Relaxed structures from a DFT study of Ga on Si's site near the interface of SiO2 on the polar faces of Al0.25Ga0.75N

They can include metastable forms and reference structures, such as a clean host or a free molecule. Learned potentials proposed many of the starting structures, and made any amorphous part.

A periodic cell (Al40Ga119H12N150O146Si65, net moment 1 μB), relaxed in HSE06:
532
Lattice="11.0371 11.4701 0 -11.9201 11.4701 0 0.8757 -0.6175 24.9292" pbc="T T T"
N 2.303 8.835 0.448
N -3.006 7.175 0.525
N -3.436 18.644 0.489
N 1.849 20.295 0.461
N -6.859 11.051 0.613
N 4.62 11.064 0.613
N -2.083 4.153 0.698
N 3.287 5.709 0.729
N 0.151 6.444 0.707
N -6.076 7.924 0.716
N 5.414 7.927 0.701
N -2.526 15.619 0.694
N 2.841 17.173 0.745
N -0.289 17.903 0.722
N -0.718 9.559 0.848
N -5.69 16.356 0.754
N 5.79 16.354 0.766
N -1.111 1.127 0.94
N 1.029 3.386 0.859
N -3.701 10.315 0.874
N 7.777 10.318 0.854
N -10.046 11.87 0.885
N 1.436 11.868 0.864
N -1.556 12.596 0.94
N -4.704 13.368 0.884
N 6.779 13.369 0.885
N 0.588 14.851 0.861
N -1.172 21.024 0.855
N -7.794 14.157 0.966
N 3.689 14.158 0.979
Ga -1.194 7.708 1.241
Ga -7.398 9.292 1.237
Ga 4.091 9.295 1.23
Ga -1.634 19.174 1.24
Ga -0.329 4.696 1.341
Ga -3.458 5.398 1.27
Ga 1.912 7.025 1.268
Ga -4.277 8.509 1.332
Ga 7.215 8.507 1.313
Al -10.433 10.052 1.294
Al 1.055 10.053 1.296
Ga -8.181 12.309 1.322
Ga 3.296 12.313 1.334
Ga -3.899 16.872 1.253
Ga 1.47 18.493 1.282
Ga -2.468 2.389 1.415
Ga 2.781 3.965 1.435
Al 5.012 6.165 1.384
Al -1.994 10.847 1.445
Al 9.483 10.849 1.443
Ga -5.134 11.549 1.37
Ga 6.351 11.553 1.372
Ga -2.915 13.856 1.416
Ga 2.338 15.432 1.447
Ga -0.774 16.156 1.35
Al 4.567 17.632 1.396
Al 0.588 1.647 1.466
Al 0.145 13.112 1.46
Ga -6.019 14.635 1.511
Ga 5.464 14.634 1.519
N -1.209 7.719 3.218
N -7.379 9.224 3.235
N 4.104 9.226 3.227
N 1.102 9.979 3.207
N -3.889 16.918 3.242
N -1.651 19.186 3.217
N 0.657 21.448 3.21
N 0.624 1.642 3.327
N -0.312 4.69 3.287
N -3.448 5.446 3.255
N 5.002 6.217 3.282
N 1.968 7.012 3.255
N -4.327 8.482 3.275
N 7.157 8.482 3.26
N -2.036 10.79 3.317
N 9.441 10.791 3.315
N -5.15 11.557 3.316
N 6.331 11.557 3.315
N -8.197 12.322 3.294
N 3.281 12.321 3.299
N 0.183 13.108 3.323
N -0.755 16.156 3.293
N 4.559 17.684 3.293
N 1.525 18.48 3.266
N 2.804 3.996 3.367
N -2.95 13.873 3.357
N 8.531 13.874 3.357
N -6.015 14.674 3.421
N 5.465 14.672 3.428
N 2.361 15.464 3.377
Ga 1.026 3.436 3.948
Ga -2.088 4.208 3.929
Al 3.258 5.748 3.91
Ga 0.161 6.48 3.875
Ga -2.97 7.22 3.9
Al -6.062 7.985 3.877
Al 5.422 7.986 3.867
Al 2.383 8.755 3.886
Ga -0.699 9.497 3.865
Ga -3.822 10.272 3.922
Ga 7.66 10.27 3.92
Ga -6.91 11.018 3.926
Ga 4.572 11.018 3.925
Ga -9.973 11.795 3.879
Ga 1.505 11.795 3.883
Ga -1.599 12.59 3.929
Ga 9.881 12.591 3.931
Ga -2.534 15.678 3.928
Al -5.603 16.445 3.923
Al 5.875 16.444 3.931
Al 2.815 17.217 3.919
Ga -0.282 17.948 3.879
Ga -3.41 18.689 3.896
Al 1.937 20.225 3.892
Ga -1.141 20.967 3.865
Ga -4.714 13.342 3.974
Ga 6.769 13.343 3.977
Ga -7.802 14.123 3.951
Ga 3.678 14.123 3.956
Ga 0.583 14.902 3.951
N 3.232 5.758 5.811
N 0.185 6.452 5.848
N -6.066 8.025 5.785
N 5.416 8.027 5.776
N 2.404 8.739 5.81
N -0.704 9.512 5.811
N -9.982 11.81 5.824
N 1.496 11.809 5.825
N -5.595 16.445 5.816
N 5.883 16.444 5.824
N 2.79 17.225 5.819
N -3.398 18.716 5.847
N 1.961 20.208 5.816
N -1.145 20.982 5.811
N 0.994 3.445 5.877
N -2.037 4.215 5.874
N -2.957 7.246 5.85
N -3.856 10.308 5.877
N 7.625 10.308 5.874
N -6.882 11.008 5.889
N 4.599 11.008 5.886
N -1.602 12.582 5.862
N 9.879 12.582 5.864
N -4.73 13.31 5.907
N 6.752 13.31 5.909
N -7.807 14.12 5.888
N 3.672 14.119 5.892
N 0.551 14.913 5.879
N -2.481 15.685 5.872
N -0.257 17.921 5.852
Al 1.927 6.982 6.418
Al 4.144 9.253 6.446
Ga -2.049 10.781 6.444
Ga 9.433 10.781 6.446
Al 1.485 18.452 6.423
Ga 0.618 1.623 6.469
Ga 2.78 3.96 6.452
Al -0.295 4.697 6.451
Ga -3.399 5.464 6.517
Ga 5.012 6.249 6.497
Ga -1.176 7.743 6.456
Ga -4.305 8.507 6.497
Ga 7.176 8.507 6.494
Al -7.337 9.254 6.452
Ga 1.055 10.03 6.451
Al -5.156 11.557 6.483
Al 6.327 11.557 6.481
Ga -8.222 12.311 6.478
Ga 3.257 12.311 6.477
Ga 0.172 13.092 6.469
Ga -2.939 13.868 6.453
Ga 8.544 13.868 6.457
Ga -6.024 14.659 6.487
Ga 5.456 14.658 6.49
Ga 2.337 15.429 6.456
Al -0.739 16.167 6.452
Ga -3.842 16.935 6.516
Ga 4.568 17.718 6.505
Ga -1.618 19.214 6.457
Ga 0.614 21.503 6.454
N -0.294 4.67 8.334
N 1.931 6.964 8.319
N -0.736 16.139 8.334
N 1.49 18.432 8.325
N 0.654 1.58 8.412
N 2.813 3.923 8.384
N -1.202 7.771 8.4
N -7.298 9.232 8.364
N 4.182 9.232 8.357
N -10.409 10.096 8.417
N 1.066 10.094 8.415
N -2.04 10.769 8.379
N 9.444 10.77 8.379
N -5.159 11.579 8.377
N 6.324 11.579 8.373
N -8.245 12.357 8.43
N 3.233 12.356 8.43
N 0.207 13.05 8.41
N -2.94 13.857 8.37
N 8.542 13.858 8.374
N -6.052 14.702 8.441
N 5.426 14.7 8.442
N 2.369 15.39 8.389
N -1.641 19.243 8.402
N -3.441 5.445 8.468
N 5.064 6.25 8.489
N -4.344 8.482 8.46
N 7.138 8.483 8.455
N -3.884 16.916 8.467
N 4.621 17.717 8.496
Ga 0.119 6.465 8.931
Ga 2.386 8.762 8.903
Al -7.802 14.15 8.933
Al 3.678 14.149 8.935
Ga -0.323 17.934 8.933
Ga 1.943 20.232 8.91
Ga 1.036 3.395 9.028
Ga -2.059 4.168 9.016
Ga 3.28 5.688 9.02
Ga -3.821 10.284 8.996
Ga 7.664 10.284 8.993
Ga -6.915 11.042 9.02
Ga 4.568 11.042 9.011
Al -9.96 11.842 9.041
Al 1.514 11.842 9.029
Ga -1.611 12.572 8.965
Ga 9.873 12.574 8.967
Ga -4.709 13.38 9.013
Ga 6.772 13.382 9.015
Ga 0.591 14.863 9.031
Ga -2.503 15.637 9.012
Ga 2.837 17.155 9.027
Ga -2.964 7.241 9.1
Al -6.054 8.008 9.148
Al 5.428 8.01 9.143
Ga -0.706 9.537 9.063
Al -5.599 16.427 9.134
Al 5.882 16.423 9.134
Ga -3.403 18.711 9.099
Ga -1.14 21.009 9.07
N 2.364 8.694 10.84
N -7.831 14.201 10.769
N 3.649 14.196 10.773
N 1.921 20.159 10.844
N -2.039 4.11 10.927
N 0.158 6.494 10.852
N -3.783 10.294 10.912
N 7.704 10.296 10.907
N -1.618 12.587 10.865
N 9.869 12.59 10.868
N -2.483 15.577 10.922
N -0.283 17.96 10.854
N 0.998 3.317 10.971
N 3.208 5.734 10.998
N -2.941 7.245 11.037
N -6.943 11.022 11.005
N 4.543 11.028 10.995
N -9.921 11.86 10.991
N 1.549 11.859 10.979
N -4.659 13.386 10.959
N 6.822 13.389 10.96
N 0.552 14.781 10.974
N 2.764 17.193 11.009
N -3.379 18.714 11.037
N -6.133 8.079 11.139
N 5.354 8.085 11.127
N -0.655 9.58 11.061
N -5.606 16.41 11.101
N 5.879 16.404 11.094
N -1.087 21.052 11.067
Al 1.878 6.959 11.159
Al 1.437 18.424 11.164
Al 0.559 1.548 11.542
Ga -0.275 4.678 11.517
Ga 1.171 10.052 11.515
Ga -2.046 10.834 11.533
Ga 9.442 10.837 11.534
Ga -5.125 11.586 11.512
Ga 6.362 11.588 11.503
Ga -8.109 12.472 11.488
Ga 3.36 12.462 11.457
Al 0.106 13.012 11.542
Al -2.894 13.84 11.54
Al 8.589 13.841 11.54
Ga -0.72 16.146 11.515
Ga 2.754 3.903 11.635
Al -7.533 9.335 11.649
Al 3.957 9.34 11.646
Ga -10.298 10.052 11.553
Ga -6.093 14.553 11.558
Ga 5.388 14.555 11.571
Ga 2.309 15.361 11.644
Ga -3.311 5.412 11.662
Ga -1.146 7.738 11.731
Ga -4.257 8.544 11.675
Ga 7.228 8.547 11.67
Ga -3.754 16.88 11.658
Ga -1.583 19.211 11.73
Ga 4.968 6.231 11.796
Ga 4.534 17.686 11.792
O -6.815 13.429 12.997
O 4.67 13.494 13.03
O -8.782 9.721 13.103
O 2.788 9.721 13.09
O 0.256 0.979 13.163
H 2.813 3.825 13.158
O -0.084 5.167 13.247
H -0.939 7.857 13.25
O -0.202 12.418 13.155
O -2.598 13.606 13.23
O 8.88 13.61 13.231
H 2.36 15.251 13.168
O -0.528 16.628 13.248
H -1.371 19.324 13.248
O -4.976 11.396 13.279
O 6.517 11.398 13.27
O -2.767 5.296 13.377
O -3.942 8.918 13.441
O 7.562 8.926 13.432
O -3.211 16.722 13.37
O 4.918 6.136 13.625
O 4.532 17.51 13.617
O -2.39 11.043 13.708
O 9.114 11.053 13.69
Si -1.615 12.553 13.935
Si 9.877 12.571 13.937
Si -3.972 10.409 14.025
Si 7.536 10.42 14.008
Si -1.379 5.251 14.186
Si -1.826 16.714 14.184
Si -6.703 13.723 14.608
Si 4.795 13.764 14.638
O 2.84 19.16 14.646
Si -8.47 9.269 14.682
Si 3.054 9.317 14.683
O -5.541 14.878 14.747
O 3.205 7.721 14.767
O 5.971 14.898 14.798
O -7.092 10.046 14.928
O 4.481 10.006 14.932
Si 4.11 6.387 14.997
O -8.197 14.157 15.039
Si 3.703 17.818 14.961
O 3.318 14.19 15.146
O -1.303 3.991 15.187
O -1.35 6.537 15.205
O -1.728 15.478 15.214
O 2.563 16.69 15.248
O -1.829 18.025 15.171
O 3.022 5.208 15.279
O -0.832 1.466 15.475
O -4.549 10.474 15.546
O 6.993 10.511 15.538
O 5.198 12.491 15.53
O -1.281 12.928 15.467
O -6.305 12.481 15.55
O 1.178 3.238 15.675
O 1.91 9.78 15.725
O 0.732 14.686 15.69
Si 2.727 3.703 15.802
O -9.606 9.531 15.804
Si 5.444 10.932 15.832
Si 2.263 15.206 15.822
O -3.686 5.582 15.928
Si -6.093 10.912 15.854
O -4.17 17.057 15.869
Si -0.385 2.961 15.99
Si -0.838 14.413 16
Si -4.797 15.542 16.038
Si 6.71 15.543 16.097
O -6.416 6.563 16.32
O 5.059 6.583 16.334
Si -2.495 6.665 16.319
Si -2.984 18.135 16.278
O -2.786 8.266 16.532
O 8.629 8.262 16.521
O -0.539 9.725 16.588
O -1.009 21.114 16.645
O -3.772 14.483 16.7
O 7.721 14.474 16.765
Si 1.013 9.541 17.074
O -5.981 15.729 17.123
O 5.507 15.736 17.169
Si 0.518 20.847 17.151
O 3.107 3.615 17.345
Si -1.948 9.409 17.337
O 4.993 10.62 17.345
Si 9.464 9.387 17.351
O -6.549 10.55 17.352
O 2.548 15.24 17.392
O -0.819 3.098 17.553
O -2.846 10.73 17.623
O 8.617 10.745 17.641
O -1.3 14.503 17.563
Si 5.572 5.741 17.654
Si 5.152 17.234 17.662
O -2.479 17.641 17.735
O -1.998 6.199 17.79
O 1.272 8.104 17.755
O 0.622 19.393 17.906
Si -2.861 14.424 18.047
Si -2.358 2.988 18.083
O -10.046 10.516 18.22
O 1.398 10.706 18.167
O -4.563 6.281 18.493
O 6.895 6.256 18.494
Si 3.149 4.477 18.697
O 4.352 5.581 18.682
Si 2.685 16.086 18.737
O 3.934 17.119 18.708
O -1.495 8.938 18.827
O -3.083 13.049 18.84
O -2.055 20.371 18.846
O 1.776 5.244 18.91
Si -6.51 10.937 18.919
Si 5.009 11.113 18.873
O 8.564 13.075 18.888
Si -3.513 17.23 18.911
Si -3.059 5.786 18.951
Si -3.425 11.486 18.953
Si 8.087 11.549 18.966
O -3.348 15.619 19.042
O 1.366 16.995 18.95
O -2.878 4.174 19.073
Ga 1.245 6.92 19.12
O 4.05 12.403 19.077
O -4.984 11.301 19.205
O 6.507 11.557 19.179
O -7.393 12.273 19.153
Si 0.918 18.516 19.264
Si -10.222 11.067 19.747
Si 1.265 11.131 19.728
O 3.512 3.348 19.781
O -7.01 9.647 19.786
O 4.588 9.808 19.778
O 2.954 14.927 19.818
O 2.884 7.8 19.897
O 2.124 1.14 19.95
O 1.691 12.661 20.022
O 2.145 19.242 20.017
Si -8.3 13.254 20.081
Si 3.167 13.353 20.074
Si -1.476 9.827 20.192
Si 9.957 9.825 20.181
O 11.206 10.835 20.179
O -2.647 6.502 20.329
O -2.744 10.805 20.251
O -0.218 10.831 20.25
O 8.672 10.784 20.27
O -3.034 17.943 20.275
O -0.367 18.339 20.258
O 0.045 6.783 20.435
Si -8.209 9.058 20.711
Si 3.417 9.19 20.686
O 2.215 10.234 20.688
O -9.316 10.23 20.786
Si -1.757 18.577 21.043
Si -1.348 7.1 21.109
O -1.496 8.706 21.33
O -1.893 20.169 21.316
O -7.602 13.304 21.531
O 3.966 13.378 21.47
O -6.116 11.196 22.115
O -7.855 8.623 22.241
O 3.64 8.555 22.151
O 5.278 11.188 22.153
O -1.436 6.453 22.624
Si -6.675 12.601 22.617
Si 4.807 12.647 22.612
O -1.849 17.926 22.556
O 5.354 4.21 23.234
O -5.371 8.619 23.194
O 6.098 8.643 23.196
O -0.008 4.28 23.302
O 1.574 7.321 23.262
O 4.894 15.629 23.269
O -0.458 15.753 23.294
O 1.107 18.768 23.27
O -1.267 1.915 23.399
O -2.707 4.088 23.407
O 2.751 4.707 23.355
O -4.112 6.233 23.442
O 7.383 6.261 23.405
O -5.498 13.407 23.391
O -1.716 13.381 23.394
O 6.024 13.396 23.373
O -3.151 15.562 23.399
O 2.305 16.148 23.374
O 1.557 0.862 23.525
Si 2.74 8.359 23.542
O 1.09 12.309 23.51
O 4.659 6.618 23.565
O -2.803 8.321 23.611
O 8.709 8.331 23.576
O 2.148 9.882 23.603
O 10.335 10.342 23.641
Ga -5.46 10.356 23.557
Ga 6.023 10.383 23.573
O -3.721 10.899 23.608
O 7.763 10.903 23.579
O 4.219 18.057 23.568
Si 2.255 19.831 23.562
Ga 1.184 5.576 23.671
Si -2.565 6.739 23.727
O -9.465 9.848 23.687
O -1.15 10.323 23.658
O 3.66 12.225 23.75
Ga -4.912 15.179 23.733
Ga 6.573 15.18 23.744
Ga 0.747 17.028 23.697
Si -2.979 18.216 23.679
Si -1.273 3.459 23.81
O -7.779 12.089 23.768
Si -1.719 14.925 23.807
Ga -0.192 0.586 23.888
Si 4.199 5.075 23.859
Si -5.354 7.222 23.872
Si 6.138 7.235 23.859
Ga -0.653 12.043 23.888
Si 3.753 16.524 23.876
Si -2.625 9.842 24.035
Si 8.863 9.853 24.015
Si 2.296 11.426 24.039
Si -9.198 11.395 24.057
H 1.934 2.75 24.765
H 0.095 9.037 24.758
H -3.867 12.717 24.79
H 7.615 12.724 24.791
H 1.498 14.225 24.767
H -0.346 20.506 24.765
H -6.821 13.575 24.882
H 4.643 13.579 24.896
